When TiMoN₂ (No. 123) is calculated with PBEsol, harmonic, the lowest zone-centre optic phonon wavenumber calculated with PBEsol (negative when imaginary) is -229 cm-1, the GGA-PBEsol frequency of the top Gamma-point phonon excluding the LO shift is 524 cm-1, the lowest phonon frequency at cell-doubling q-points (PBEsol, negative if imaginary) is -339 cm-1, the most negative imaginary-mode wavenumber calculated with the PBEsol functional (0 if none) is -339 cm-1 and the maximum lattice vibrational frequency at the PBEsol level is 644 cm-1. We ran PBEsol, harmonic on Sc₃MgCo₈ (No. 160) and found that its lowest zone-centre optic phonon wavenumber calculated with PBEsol (negative when imaginary) is 113 cm-1, its GGA-PBEsol frequency of the top Gamma-point phonon excluding the LO shift is 336 cm-1, its lowest phonon frequency at cell-doubling q-points (PBEsol, negative if imaginary) is 60 cm-1, its most negative imaginary-mode wavenumber calculated with the PBEsol functional (0 if none) is 0 cm-1, its maximum lattice vibrational frequency at the PBEsol level is 336 cm-1 and its average phonon frequency (PBEsol) is 201 cm-1. We ran PBEsol, harmonic on NaPd₃H₂ (No. 65) and found that its lowest zone-centre optic phonon wavenumber calculated with PBEsol (negative when imaginary) is 61 cm-1, its GGA-PBEsol frequency of the top Gamma-point phonon excluding the LO shift is 947 cm-1, its lowest phonon frequency at cell-doubling q-points (PBEsol, negative if imaginary) is 44 cm-1, its most negative imaginary-mode wavenumber calculated with the PBEsol functional (0 if none) is 0 cm-1, its maximum lattice vibrational frequency at the PBEsol level is 964 cm-1 and its average phonon frequency (PBEsol) is 299 cm-1. We ran PBEsol, harmonic on CsCl-type ScCo and found that its lowest zone-centre optic phonon wavenumber calculated with PBEsol (negative when imaginary) is 222 cm-1, its GGA-PBEsol frequency of the top Gamma-point phonon excluding the LO shift is 222 cm-1, its lowest phonon frequency at cell-doubling q-points (PBEsol, negative if imaginary) is 140 cm-1, its most negative imaginary-mode wavenumber calculated with the PBEsol functional (0 if none) is 0 cm-1, its maximum lattice vibrational frequency at the PBEsol level is 324 cm-1 and its average phonon frequency (PBEsol) is 195 cm-1.